Relaxed structures from a DFT study of Ti on B's site in BAs (F-43m)

They can include metastable forms and reference structures, such as a clean host or a free molecule. Learned potentials proposed many of the starting structures, and made any amorphous part.

A periodic cell (As128B127Ti, charge -1, net moment 2 μB), relaxed in HSE06:
256
Lattice="-9.5425 9.5425 9.5425 9.5425 -9.5425 9.5425 9.5425 9.5425 -9.5425" pbc="T T T"
As 8.353 8.354 -8.349
B 9.543 7.157 -7.157
B 7.157 9.543 -7.157
B 4.775 4.775 -4.767
B 7.159 7.16 -4.772
As 3.582 3.583 -3.571
As 10.734 5.921 -3.622
As 5.967 5.968 -3.574
As 8.351 8.352 -3.58
As 5.92 10.734 -3.622
B 4.774 2.385 -2.381
B 9.543 2.385 -2.385
B 2.384 4.775 -2.381
B 7.159 4.77 -2.383
B 11.934 4.761 -2.392
B 9.554 7.097 -2.446
B 4.769 7.16 -2.383
B 2.384 9.543 -2.385
B 7.096 9.554 -2.446
B 4.761 11.934 -2.392
As 3.577 1.192 -1.192
As 8.353 1.193 -1.188
As 13.119 1.192 -1.191
As 1.191 3.577 -1.192
As 5.961 3.576 -1.19
As 10.736 3.578 -1.194
As 3.575 5.962 -1.19
As 8.351 5.962 -1.19
As 1.192 8.354 -1.188
As 5.962 8.352 -1.19
As 3.577 10.737 -1.194
As 1.191 13.12 -1.191
B -0.001 0 0
B 4.771 0 0
B 9.542 0 0
B 14.313 0 0
B 2.375 2.376 0.001
B 7.157 2.385 0.001
B 11.927 2.385 -0.001
B 4.741 4.742 0.004
B -0.001 4.771 0
B 9.542 4.769 0
B 7.096 7.097 0.012
B 2.385 7.157 0.001
B -0.001 9.542 0
B 4.768 9.543 0
B 2.384 11.928 -0.001
B -0.001 14.314 0
As 3.577 -1.192 1.192
As 13.119 -1.192 1.192
As 1.188 1.189 1.193
As 5.965 1.192 1.192
As 10.73 1.193 1.189
As 15.507 1.192 1.192
As -1.192 3.577 1.192
As 3.561 3.562 1.193
As 8.348 3.578 1.195
As 13.123 3.576 1.19
As 5.92 5.921 1.192
As 1.191 5.965 1.192
As 10.733 5.962 1.191
As 3.577 8.348 1.195
As 1.192 10.731 1.189
As 5.962 10.733 1.191
As -1.193 13.12 1.192
As 3.575 13.123 1.19
As 1.191 15.508 1.192
As 8.175 8.175 1.368
B 9.543 -2.385 2.386
B 14.317 -2.381 2.385
B 2.385 -0.001 2.385
B 7.166 -0.001 2.376
B 11.918 0.001 2.376
B -0.002 2.385 2.385
B 4.767 2.381 2.385
B 9.541 2.385 2.386
B 14.31 2.385 2.381
B 2.381 4.768 2.385
B 7.15 4.761 2.392
B 11.925 4.77 2.383
B 9.53 7.097 2.446
B -0.001 7.167 2.376
B 4.761 7.151 2.392
B -2.386 9.543 2.386
B 2.384 9.542 2.386
B 7.096 9.531 2.446
B 0 11.918 2.376
B 4.769 11.925 2.383
B -2.382 14.317 2.385
B 2.384 14.31 2.381
As 8.352 -3.576 3.581
As 13.124 -3.571 3.583
As 1.194 -1.194 3.578
As 5.98 -1.193 3.562
As 10.734 -1.192 3.578
As 15.504 -1.19 3.576
As -1.195 1.194 3.578
As 3.58 1.19 3.576
As 8.35 1.192 3.578
As 13.103 1.193 3.562
As 1.19 3.581 3.576
As 5.959 3.571 3.583
As 10.732 3.576 3.581
As 8.35 5.921 3.622
As -1.193 5.981 3.562
As 3.571 5.96 3.583
As -3.577 8.352 3.581
As 1.191 8.351 3.578
As 5.92 8.351 3.622
As -1.193 10.734 3.578
As 3.575 10.733 3.581
As -3.572 13.125 3.583
As 1.192 13.104 3.562
As -1.191 15.504 3.576
B 4.8 -0.004 4.742
B 14.284 0.004 4.742
B -0.004 4.801 4.742
B 0.003 14.284 4.742
B 9.545 -4.742 4.801
B 2.391 -2.392 4.761
B 7.161 -2.385 4.768
B 11.926 -2.381 4.775
B -0.001 0 4.769
B 9.542 0 4.772
B -2.393 2.392 4.761
B 2.382 2.383 4.77
B 7.157 2.381 4.775
B 11.923 2.385 4.768
B 9.538 4.742 4.801
B 4.767 4.767 4.775
B -2.385 7.161 4.768
B 2.38 7.158 4.775
B 7.15 7.151 4.782
B -4.742 9.546 4.801
B -0.001 9.542 4.772
B 4.741 9.539 4.801
B -2.382 11.927 4.775
B 2.384 11.924 4.768
As 3.621 -1.192 5.921
As -1.192 3.622 5.921
As 8.352 -5.962 5.967
As 5.971 -3.583 5.96
As 10.734 -3.561 5.981
As 8.35 -1.192 5.965
As 13.118 -1.19 5.962
As 1.19 1.191 5.963
As 5.966 1.19 5.962
As 10.734 1.192 5.965
As 3.574 3.575 5.968
As 8.349 3.562 5.981
As 13.113 3.583 5.96
As -3.583 5.971 5.96
As 1.19 5.966 5.962
As 5.959 5.96 5.972
As 10.732 5.962 5.967
As 3.561 8.35 5.981
As 8.348 8.348 5.965
As -5.962 8.352 5.967
As -1.192 8.35 5.966
As -3.562 10.735 5.981
As 1.191 10.735 5.965
As 5.961 10.733 5.967
As -1.191 13.119 5.962
As 3.582 13.114 5.96
B 2.445 -0.012 7.097
B -0.013 2.446 7.097
B 9.543 -7.157 7.158
B 7.161 -4.775 7.158
B 4.781 -2.392 7.151
B 9.543 -2.376 7.167
B 7.157 -0.001 7.157
B 4.772 2.383 7.16
B 9.541 2.376 7.167
B -2.393 4.781 7.151
B 2.382 4.773 7.16
B 7.157 4.768 7.162
B 11.923 4.775 7.158
B -4.775 7.161 7.158
B -0.002 7.157 7.157
B 4.767 7.158 7.162
B 9.541 7.157 7.158
B -7.158 9.543 7.158
B -2.376 9.543 7.167
B 2.375 9.542 7.167
B 7.157 9.542 7.158
B 4.774 11.924 7.158
As 1.367 -1.367 8.175
As -1.368 1.367 8.175
As 5.964 -1.194 8.348
As -1.195 5.965 8.348
As 5.98 -5.981 8.35
As 3.621 -3.622 8.351
As 8.35 -3.577 8.351
As 3.579 1.191 8.352
As 8.349 1.189 8.354
As -3.623 3.622 8.351
As 1.19 3.58 8.352
As 5.966 3.581 8.353
As -5.982 5.981 8.35
As 3.58 5.966 8.353
As 8.35 5.965 8.351
As 1.188 8.349 8.354
As -3.578 8.35 8.351
As 5.965 8.351 8.351
B 7.166 -7.167 9.542
B 4.8 -4.801 9.539
B 2.445 -2.446 9.531
B 7.157 -2.385 9.542
Ti -0.001 0 9.543
B 4.773 0 9.543
B -2.447 2.446 9.531
B 7.157 2.385 9.544
B -4.801 4.801 9.539
B -0.001 4.774 9.543
B 4.8 4.801 9.546
B -7.167 7.167 9.542
B -2.386 7.157 9.542
B 2.385 7.157 9.544
B 7.166 7.167 9.543
B 2.445 2.446 9.555
As 5.966 -3.581 10.733
As 3.579 -1.191 10.733
As 8.349 -1.189 10.731
As 5.964 1.194 10.737
As -1.191 3.58 10.733
As 3.621 3.622 10.734
As -3.581 5.966 10.733
As 1.194 5.965 10.737
As 5.98 5.981 10.735
As -1.189 8.349 10.731
As 1.367 1.367 10.91
B 7.157 -4.768 11.924
B 4.772 -2.383 11.926
B 4.781 2.392 11.935
B -2.384 4.773 11.926
B 2.391 4.781 11.935
B -4.768 7.158 11.924
B 2.445 0.012 11.989
B 0.011 2.446 11.989
As 5.959 -5.96 13.114
As 3.574 -3.575 13.117
As 1.19 -1.191 13.123
As -1.191 1.191 13.123
As -3.575 3.575 13.117
As -5.961 5.96 13.114
As 3.621 1.192 13.165
As 1.191 3.622 13.165
B 4.767 -4.767 14.31
B 2.382 -2.383 14.315
B -0.001 0 14.317
B -2.384 2.383 14.315
B 2.391 2.392 14.324
B -4.768 4.767 14.31
As 1.194 1.194 15.508
As 1.188 -1.189 17.892
As -1.189 1.189 17.892

A periodic cell (As128B127Ti, charge +1), relaxed in DD-r2SCAN (10.7% exact exchange):
256
Lattice="-9.5469 9.5469 9.5469 9.5469 -9.5469 9.5469 9.5469 9.5469 -9.5469" pbc="T T T"
As 8.464 8.465 -8.465
B 9.565 7.202 -7.201
B 7.2 9.566 -7.201
As 8.364 5.993 -5.993
As 13.126 5.963 -5.963
As 5.992 8.366 -5.993
As 5.962 13.127 -5.963
B 4.774 4.775 -4.775
B 9.546 4.787 -4.787
B 14.318 4.772 -4.772
B 7.167 7.168 -4.788
B 4.786 9.547 -4.787
B 4.771 14.319 -4.772
As 3.577 3.578 -3.578
As 8.352 3.588 -3.588
As 13.113 3.585 -3.584
As 5.97 5.971 -3.589
As 10.736 5.967 -3.578
As 3.587 8.353 -3.588
As 8.353 8.354 -3.58
As 5.966 10.737 -3.578
As 3.584 13.114 -3.584
B 4.764 2.386 -2.386
B 9.543 2.392 -2.391
B 14.3 2.393 -2.393
B 2.385 4.765 -2.386
B 7.157 4.775 -2.393
B 11.924 4.777 -2.385
B 4.774 7.158 -2.393
B 9.543 7.161 -2.386
B 2.391 9.544 -2.391
B 7.16 9.544 -2.386
B 4.776 11.925 -2.385
B 2.392 14.301 -2.393
As 17.593 1.329 -1.329
As 1.328 17.594 -1.329
As 3.582 1.172 -1.172
As 8.352 1.196 -1.195
As 13.117 1.196 -1.196
As 1.171 3.584 -1.172
As 5.963 3.578 -1.193
As 10.734 3.581 -1.194
As 15.453 3.636 -1.195
As 3.577 5.964 -1.193
As 8.349 5.966 -1.195
As 13.105 5.985 -1.192
As 1.195 8.353 -1.195
As 5.965 8.351 -1.195
As 10.734 8.357 -1.192
As 3.58 10.736 -1.194
As 8.356 10.735 -1.192
As 1.195 13.118 -1.196
As 5.984 13.106 -1.192
As 3.635 15.454 -1.195
Ti 0.518 0.519 -0.518
B 4.782 -0.014 0.014
B 9.545 0.001 -0.001
B 14.312 0.004 -0.004
B 2.395 2.396 0.039
B 7.158 2.385 -0.002
B 11.927 2.388 -0.001
B 16.607 2.469 0.024
B -0.015 4.784 0.014
B 4.778 4.779 -0.001
B 9.542 4.773 -0.002
B 14.282 4.807 0.006
B 2.384 7.159 -0.002
B 7.159 7.16 -0.002
B 11.92 7.17 0.003
B 0 9.546 -0.001
B 4.772 9.543 -0.002
B 2.386 11.928 -0.001
B 7.169 11.921 0.003
B 0.003 14.313 -0.004
B 4.806 14.283 0.006
B 2.468 16.608 0.024
As 3.595 -1.205 1.205
As 8.355 -1.194 1.194
As 13.126 -1.193 1.193
As 5.972 1.192 1.199
As 10.738 1.188 1.19
As 15.494 1.201 1.199
As -1.206 3.596 1.205
As 3.597 3.598 1.21
As 8.351 3.577 1.191
As 13.116 3.585 1.193
As 1.191 5.973 1.199
As 5.968 5.969 1.193
As 10.734 5.967 1.192
As -1.195 8.356 1.194
As 3.575 8.352 1.191
As 8.352 8.353 1.192
As 1.187 10.739 1.19
As 5.966 10.735 1.192
As -1.194 13.128 1.193
As 3.584 13.117 1.193
As 1.2 15.495 1.199
As 1.328 1.329 1.5
B 4.783 -2.397 2.397
B 9.548 -2.386 2.387
B 14.334 -2.379 2.379
B 7.163 -0.005 2.39
B 11.933 -0.003 2.386
B 4.783 2.384 2.398
B 9.544 2.374 2.377
B 14.307 2.393 2.392
B -2.398 4.784 2.397
B 2.383 4.784 2.398
B 7.158 4.77 2.382
B 11.925 4.771 2.385
B -0.006 7.164 2.39
B 4.769 7.159 2.382
B 9.541 7.157 2.383
B -2.388 9.549 2.387
B 2.373 9.545 2.377
B 7.156 9.542 2.383
B -0.004 11.934 2.386
B 4.77 11.926 2.385
B -2.38 14.335 2.379
B 2.391 14.308 2.392
B 2.468 -0.024 2.486
B -0.025 2.469 2.486
As 8.353 -3.578 3.578
As 13.135 -3.576 3.576
As 1.2 -1.199 3.599
As 5.974 -1.195 3.589
As 10.741 -1.196 3.581
As -1.2 1.201 3.599
As 3.635 1.196 3.64
As 8.355 1.188 3.581
As 13.124 1.19 3.58
As 1.195 3.636 3.64
As 5.972 3.582 3.585
As 10.738 3.559 3.562
As -1.197 5.975 3.589
As 3.581 5.973 3.585
As 8.35 5.959 3.572
As 13.128 5.962 3.574
As 10.738 8.348 3.574
As -3.579 8.354 3.578
As 1.187 8.356 3.581
As 5.958 8.351 3.572
As -1.198 10.742 3.582
As 3.558 10.739 3.562
As 8.347 10.739 3.574
As -3.577 13.136 3.576
As 1.189 13.125 3.58
As 5.961 13.129 3.574
B 9.54 4.736 4.74
B 4.735 9.541 4.74
B 9.547 -4.768 4.768
B 2.391 -2.392 4.786
B 7.164 -2.388 4.777
B 11.939 -2.389 4.772
B 0.003 0.004 4.781
B 4.806 -0.005 4.811
B 9.548 -0.004 4.775
B -2.393 2.393 4.786
B 2.392 2.393 4.793
B 7.162 2.379 4.776
B 11.931 2.378 4.77
B -0.007 4.807 4.811
B 4.771 4.772 4.775
B 11.93 7.15 4.763
B -2.389 7.165 4.777
B 2.378 7.163 4.776
B 7.149 7.15 4.763
B -4.769 9.548 4.768
B -0.005 9.549 4.775
B 9.532 9.533 4.764
B -2.39 11.94 4.772
B 2.377 11.932 4.77
B 7.148 11.931 4.763
As 8.336 -5.949 5.949
As 10.742 5.907 5.911
As -5.95 8.337 5.949
As 5.906 10.743 5.911
As 5.961 -3.574 5.965
As 10.739 -3.582 5.969
As 3.584 -1.192 5.977
As 8.355 -1.195 5.971
As 1.195 1.196 5.976
As 5.984 1.192 5.988
As 10.74 1.189 5.967
As -1.193 3.585 5.977
As 3.584 3.585 5.98
As 8.354 3.57 5.963
As -3.575 5.962 5.965
As 1.191 5.985 5.988
As 5.962 5.963 5.967
As 8.341 8.342 5.951
As -1.196 8.357 5.971
As 3.569 8.355 5.963
As -3.584 10.74 5.969
As 1.187 10.741 5.967
B 9.522 7.061 7.078
B 7.06 9.523 7.078
B 9.507 -7.151 7.152
B 7.148 -4.763 7.163
B 4.77 -2.384 7.168
B 9.548 -2.388 7.162
B 2.386 0.001 7.167
B 7.169 -0.002 7.173
B 0 2.388 7.167
B 4.776 2.385 7.169
B 9.547 2.381 7.16
B -2.385 4.771 7.168
B 2.384 4.777 7.169
B 7.154 4.761 7.155
B -4.764 7.15 7.163
B -0.003 7.17 7.173
B 4.76 7.155 7.155
B -7.152 9.508 7.152
B -2.389 9.549 7.162
B 2.38 9.548 7.16
As 8.347 5.949 8.346
As 5.947 8.348 8.346
As 8.347 -3.574 8.355
As 5.966 -1.191 8.359
As 3.58 1.194 8.359
As 8.356 1.192 8.36
As 1.193 3.581 8.359
As 5.966 3.578 8.358
As -1.192 5.967 8.359
As 3.577 5.967 8.358
As -3.575 8.348 8.355
As 1.191 8.357 8.36
B 0 0.001 9.549
B 7.16 2.387 9.55
B 4.786 4.787 9.547
B 2.386 7.161 9.55
B 7.2 7.202 9.529
B 7.156 -2.383 9.552
B 4.772 0.002 9.551
B 2.391 2.392 9.55
B 0.001 4.773 9.551
B -2.384 7.157 9.552
As 5.958 -3.571 10.743
As 3.575 -1.19 10.742
As 1.195 1.196 10.741
As 5.965 1.195 10.744
As -1.191 3.577 10.742
As 3.587 3.588 10.741
As -3.573 5.959 10.743
As 1.194 5.966 10.744
As 5.992 5.993 10.729
B 4.769 -2.382 11.935
B 2.384 0.002 11.935
B 0.001 2.385 11.935
B 4.774 2.393 11.936
B -2.383 4.77 11.935
B 2.392 4.775 11.936
As 3.577 1.193 13.13
As 1.192 3.578 13.13
B 2.385 2.386 14.33
As 1.171 1.172 15.511

A periodic cell (As128B127Ti, net moment 1 μB), relaxed in DD-r2SCAN (10.7% exact exchange):
256
Lattice="-9.5469 9.5469 9.5469 9.5469 -9.5469 9.5469 9.5469 9.5469 -9.5469" pbc="T T T"
As 8.357 8.357 -8.353
B 9.546 7.16 -7.161
B 7.161 9.547 -7.16
B 4.775 4.776 -4.771
B 7.161 7.159 -4.775
B 11.936 7.154 -4.781
As 3.582 3.583 -3.574
As 10.74 5.918 -3.623
As 5.969 5.967 -3.578
As 8.357 8.35 -3.585
As 5.933 10.741 -3.613
B 4.773 2.383 -2.385
B 2.384 4.776 -2.383
B 7.157 4.763 -2.389
B 11.939 4.758 -2.392
B 9.55 7.091 -2.446
B 4.771 7.159 -2.385
B 2.386 9.547 -2.385
B 7.114 9.546 -2.432
B 4.765 11.94 -2.389
B 2.383 14.323 -2.384
As 10.907 8.166 -1.36
As 3.577 1.191 -1.193
As 8.355 1.191 -1.191
As 13.127 1.191 -1.193
As 1.191 3.579 -1.192
As 5.962 3.572 -1.192
As 10.742 3.572 -1.195
As 8.351 5.948 -1.195
As 13.169 5.918 -1.194
As 3.576 5.963 -1.191
As 1.193 8.357 -1.189
As 5.961 8.35 -1.189
As 3.578 10.742 -1.194
As 1.192 13.126 -1.192
B -0.001 0 0
B 4.771 0 0
B 9.546 0 0
B 14.322 0 0
B 2.377 2.377 0
B 7.158 2.382 0
B 11.934 2.382 0
B 4.745 4.743 0.001
B 14.348 4.743 0
B -0.001 4.773 0
B 9.546 4.761 0
B 7.1 7.09 0.004
B 11.992 7.09 -0.003
B 2.385 7.16 0
B -0.001 9.547 0
B 4.769 9.547 0
B 2.385 11.934 0
B -0.001 14.32 0
As 3.577 -1.192 1.193
As 8.355 -1.192 1.191
As 13.127 -1.191 1.193
As 1.189 1.19 1.194
As 5.965 1.191 1.193
As 10.738 1.191 1.191
As 15.516 1.191 1.193
As -1.192 3.579 1.193
As 3.563 3.563 1.193
As 8.351 3.572 1.196
As 13.131 3.572 1.193
As 5.923 5.918 1.194
As 10.742 5.948 1.196
As 1.192 5.968 1.192
As 3.578 8.351 1.195
As 1.193 10.737 1.189
As 5.961 10.743 1.19
As -1.193 13.126 1.192
As 3.576 13.131 1.191
As 1.191 15.515 1.193
As 8.186 8.166 1.36
B 4.773 -2.383 2.385
B 9.546 -2.383 2.388
B 14.324 -2.382 2.386
B 2.385 0 2.387
B 7.165 0 2.381
B 11.927 0 2.381
B -0.001 2.387 2.386
B 4.769 2.382 2.386
B 9.546 2.382 2.388
B 14.32 2.383 2.385
B -2.385 4.776 2.384
B 2.383 4.771 2.385
B 7.154 4.758 2.393
B 11.935 4.763 2.389
B 9.543 7.091 2.446
B -0.001 7.169 2.377
B 4.765 7.154 2.39
B -2.387 9.547 2.385
B 2.386 9.547 2.385
B 7.114 9.547 2.433
B -0.001 11.924 2.377
B 4.771 11.935 2.386
B -2.384 14.323 2.385
B 2.384 14.318 2.384
As 8.354 -3.572 3.585
As 13.131 -3.571 3.585
As 1.194 -1.196 3.579
As 5.977 -1.192 3.57
As 10.739 -1.191 3.581
As 15.513 -1.191 3.579
As -1.195 1.195 3.579
As 3.58 1.191 3.579
As 8.353 1.191 3.581
As 13.116 1.192 3.57
As 1.191 3.584 3.577
As 5.961 3.57 3.585
As 10.739 3.572 3.585
As 8.352 5.918 3.623
As -1.194 5.983 3.564
As 3.574 5.963 3.583
As 13.124 5.967 3.578
As -3.579 8.356 3.581
As 1.192 8.355 3.578
As 5.933 8.353 3.614
As 10.736 8.35 3.586
As -1.194 10.738 3.578
As 3.578 10.738 3.581
As -3.575 13.13 3.583
As 1.193 13.11 3.564
As -1.192 15.51 3.577
B -0.001 4.804 4.746
B 0 14.29 4.746
B 9.547 -4.743 4.802
B 7.162 -2.383 4.773
B 11.932 -2.382 4.778
B -0.001 0 4.77
B 4.793 -0.001 4.753
B 9.546 0 4.775
B 14.299 0 4.753
B -2.39 2.393 4.766
B 2.385 2.388 4.772
B 7.16 2.382 4.778
B 11.931 2.383 4.773
B 9.546 4.743 4.802
B 4.771 4.771 4.776
B -2.387 7.165 4.77
B 2.384 7.164 4.774
B 7.157 7.154 4.782
B 11.932 7.159 4.776
B -4.754 9.547 4.794
B -0.001 9.547 4.772
B 4.752 9.546 4.794
B -2.385 11.93 4.774
B 2.385 11.929 4.77
As 3.613 -1.194 5.934
As -1.194 3.629 5.924
As 8.355 -5.963 5.97
As 5.972 -3.584 5.964
As 10.74 -3.564 5.983
As 8.353 -1.192 5.97
As 13.125 -1.191 5.967
As 1.189 1.196 5.962
As 5.968 1.191 5.967
As 10.739 1.191 5.97
As 3.577 3.58 5.969
As 8.353 3.563 5.983
As 13.121 3.583 5.964
As -3.586 5.976 5.962
As 1.192 5.975 5.962
As 5.963 5.963 5.973
As 10.737 5.963 5.97
As -5.967 8.356 5.969
As -1.194 8.356 5.966
As 3.569 8.355 5.978
As 8.352 8.351 5.969
As -3.57 10.739 5.978
As 1.192 10.738 5.966
As 5.966 10.738 5.969
As -1.193 13.119 5.962
As 3.584 13.117 5.962
B 2.432 0 7.114
B -0.004 2.456 7.101
B 9.546 -7.16 7.161
B 7.163 -4.776 7.163
B 4.781 -2.393 7.158
B 9.546 -2.378 7.17
B 7.16 0 7.162
B 4.775 2.388 7.162
B 9.546 2.377 7.17
B -2.393 4.789 7.155
B 2.388 4.784 7.158
B 7.162 4.771 7.164
B -4.778 7.165 7.161
B -0.001 7.164 7.159
B 4.773 7.164 7.162
B 9.546 7.16 7.161
B -7.162 9.547 7.161
B -2.382 9.547 7.166
B 2.38 9.547 7.166
B 7.161 9.547 7.161
B 0 11.929 7.159
B 4.777 11.929 7.161
As -1.361 1.381 8.187
As 5.982 -5.984 8.354
As 8.354 -3.579 8.355
As 5.968 -1.196 8.353
As 3.585 1.197 8.358
As 8.353 1.19 8.358
As -3.624 3.629 8.353
As 1.195 3.599 8.352
As 5.97 3.584 8.356
As -5.984 5.983 8.354
As -1.196 5.974 8.352
As 3.584 5.975 8.355
As 8.354 5.968 8.355
As -3.582 8.356 8.354
As 1.191 8.355 8.356
As 5.969 8.355 8.354
B 7.169 -7.17 9.547
B 7.16 -2.387 9.547
Ti -0.001 0 9.547
B 4.776 0 9.547
B 7.16 2.387 9.547
B -2.447 2.456 9.544
B -4.802 4.804 9.547
B -0.001 4.786 9.547
B 4.801 4.804 9.548
B -7.17 7.169 9.547
B -2.389 7.164 9.547
B 2.387 7.164 9.547
B 7.169 7.169 9.547
B 2.445 2.456 9.55
As 5.97 -3.584 10.738
As 3.585 -1.197 10.736
As 8.353 -1.19 10.736
As 5.968 1.195 10.741
As -1.196 3.599 10.742
As 3.622 3.629 10.741
As -3.585 5.975 10.739
As 1.195 5.974 10.743
As 5.982 5.983 10.74
As 1.36 1.381 10.907
B 4.775 -2.388 11.933
B 4.781 2.393 11.937
B -2.389 4.784 11.936
B 2.392 4.789 11.94
B 2.432 -0.001 11.98
B 0.003 2.456 11.993
As 5.963 -5.964 13.122
As -1.19 1.196 13.133
As -3.578 3.58 13.125
As -5.964 5.963 13.122
As 3.613 1.194 13.161
As 1.193 3.629 13.17
B 4.771 -4.771 14.319
B -0.001 0 14.324
B -2.386 2.388 14.323
B 2.389 2.393 14.329
B -4.772 4.771 14.319
As 1.194 1.195 15.516
As 1.189 -1.19 17.901
As -1.19 1.19 17.901
